Simulation summary

Formula	System	Functional	Remark	Result
*(CH$_3$)$_3$CNH$_2$ → *(CH$_3$)$_3$CNH + *H on Mo(110) predosed with oxygen to 10.7 atoms nm⁻²	slab cell with a surface area of 1.12 nm²	rev-vdW-DF2	this method missed its lab check on clean surfaces' barriers; the layer has a lower arrangement that the search missed; the barrier may be too high, as the path starts above the reactants' lowest state; the layer rearranges into a higher form than its reference, and a lower one may exist	activation barrier relative to the adsorbed reactant 1.36 eV; change in transition-state energy from the clean surface, with both energies relative to the gas 0.58 eV
reaction Si2H6* → 2 SiH3* on Si-terminated tetragonal WSi2(112) precovered with 4.8 CH3 per nm²	slab cell with a surface area of 1.24 nm²	RPBE//rev-vdW-DF2	the barrier may be too high, as the path starts above the reactants' lowest state; the layer rearranges into a higher form than its reference, and a lower one may exist; the reactant is unbound in this method, so this means little	activation barrier relative to the adsorbed reactant 2.68 eV
reaction Pt(CH3)3(Cp)* → Pt(CH3)2(Cp)* + CH3* on Si-terminated PtSi(011) (axes b < a < c) precovered with 2.5 H per nm²	slab cell with a surface area of 1.58 nm²	optB88-vdW//rev-vdW-DF2	the same calculation in rev-vdW-DF2 missed its lab check on clean surfaces' barriers; only an estimate, as no saddle converged	activation barrier relative to the adsorbed reactant 0.44 eV
decomposition step of surface-bound cyclic CH$_2$CH$_2$CH$_2$CH$_2$CH to cyclic CH$_2$CH$_2$CH$_2$CHCH plus adsorbed H on Rh(100)	-	rev-vdW-DF2	this method missed its lab check	activation barrier relative to the adsorbed reactant 0.19 eV